First-principles data

DFT-r2SCAN run on BaCdP2O7 (P-1), neutral P antisite on the Cd site, 44-atom cell, from the pure elements finished: formation enthalpy = 3.43 eV